Simulation summary

tetragonal NZn₂ [P4₂/mnm, No. 136] was studied in PET-OMat-S (machine-learned potential) (remark: without LO-TO splitting), where its highest Γ-point phonon frequency equals 401 1/cm.

Within PBEsol, triclinic AuF₅Mg [P1̄, No. 2] (remark: without LO-TO splitting) is found to have a highest Γ-point phonon frequency of 617 1/cm.